First-principles data

DFT-r2SCAN gives an As dangling bond (backed by one Al, one Ga and one In) with added SH near the interface of Al2O3 on As-terminated In0.5Ga0.5As(001) (1.1 Å below the upper Al2O3/As-terminated In0.5Ga0.5As(001) interface (interface 1), in the In0.5Ga0.5As) (remark: one site in one model; the passivant doesn't stay bonded at the defect; the defect moves or rebonds away from this site; this method missed its lab check) a sulfur-hydrogen bond length, charge state 0 of 1.344 Å, a harmonic-approximation S-H stretch wavenumber ν̃ at q = 0 of 2602 1/cm, a S-H stretch wavenumber with anharmonic correction, charge 0 of 2468 1/cm, a S-D stretch frequency in the harmonic approximation, charge state 0 of 1868 1/cm and a S-D local vibrational mode (LVM) frequency with anharmonic correction, charge state 0 of 1800 1/cm.